Calculated properties

La₂CuAl₃ (space group P6₃/mmc, No. 194), neutral Vac_Cu center, 36-atom supercell, elemental reference states by PBEsol → formation energy 1.71 eV
Y₃ScO₆ (space group R3̄, No. 148), As_Sc center (site 1 of 2), 1-in-4 replacement by r2SCAN+rVV10 → substitution energy 8.09 eV
MnRe3Al2 (space group Amm2) by RPA@r2SCAN → energy of mixing from Mn2Al and Re2Al in the I4/mmm structure 24.63 meV/atom
ScMnSi (space group P4/nmm, No. 129) by HSE06 (remark: doubtful: it includes the strain energy of another functional's geometry) → formation energy -0.42 eV/atom
tetrataenite (NiFe), (1 1 0) slab, 7.0 Å slab by EAM (force field) → surface energy 1.70 J/m2
ZrTiAs₂Se₂ (space group Imm2, No. 44) by LDA → density of states within about 0.4 eV of the Fermi level 0.235 states/eV per atom
BaAu₂SiSe₄ (space group I222, No. 23), neutral Si_Au center, 32-atom supercell, elemental reference states by WC (remark: doubtful: it includes the strain energy of another functional's geometry) → formation energy 1.39 eV
Hf₃Co₂NiSi₃ (space group P3m1, No. 156), neutral Siᵢ center, 36-atom supercell by HSE06 → density of states within about 0.4 eV of the Fermi level 0.330 states/eV per atom
Ag4Co3IrTe8 (space group R-3m) by PBEsol → elastic constant C33 193.4 GPa, elastic constant C44 4.89 GPa, highest zone-centre vibration of the computed cell 260.9 cm⁻¹, Poisson's ratio (Hill average) 0.402
CsNaPbF₆ (space group P312, No. 149), In_Pb center, doped with 25% indium by r2SCAN → net spin moment of the cell 1 μB, largest spin moment on one atom 0.155 μB
La₂ZnVO₆ (space group R3̄, No. 148), (112̄0) slab, 11.1 Å slab by r2SCAN → electron affinity 3.90 eV
potassium hexafluoroiridate(IV) (K₂IrF₆) (space group P3̄m1, No. 164) by LDA → largest spin moment on one atom 0.644 μB
Ga₂SeS (space group R3m, No. 160), 2D form, thickness of 3 layers by rev-vdW-DF2 (remark: doubtful) → electron affinity 4.06 eV
W₃Mo (space group Fm3̄m, No. 225), neutral Vac_W center (next to 8 W), Mo-rich environment, 32 atoms per supercell by HSE06 (remark: doubtful: it includes the strain energy of another functional's geometry) → formation energy 4.09 eV
RbLiCl2 (space group P4/nmm) by r2SCAN → lattice constant a 4.766 Å, lattice constant c 9.160 Å
YGeS (space group P4/nmm, No. 129), (1 0 1) slab, 10.3 Å slab by r2SCAN+D3(BJ) → calculated band gap 0.00 eV
Sn₂Zr₃Se₈ (space group C2/m, No. 12) by r2SCAN+SOC (remark: doubtful: it includes the strain energy of another functional's geometry) → formation energy -1.16 eV/atom
SrCaIn2Al2Te4Se4 (space group P2) by M06-SX → calculated band gap 2.07 eV
LaIrSn (space group P31m), In substituting for Sn, 1 in 9 by HSE06 → density of states within about 0.4 eV of the Fermi level 0.474 states/eV per atom
HfZrNb₂Si₂ (space group I4mm, No. 107), (1 0 0) slab, 7.6 Å slab by r2SCAN → surface energy 2.52 J/m2
dicobalt diphosphate (Co₂P₂O₇) (space group P2₁/c, No. 14), (0 1 0) slab, 9.7 Å slab by HISS (remark: not the ground state) → electron affinity 2.59 eV
ZnGa2S4 (space group P-42m), P substituting for S, 1 in 16 by r2SCAN → net spin moment of the cell 1 μB, largest spin moment on one atom 0.462 μB
CaInF₆ (space group Fm3̄m, No. 225), (0 0 1) slab, 17.2 Å slab by PBEsol → density of states within about 0.2 eV of the Fermi level 1.924 states/eV per atom
HgZn₂Te₃ (space group Imm2, No. 44) by PBEsol → electron effective mass 0.04 m_e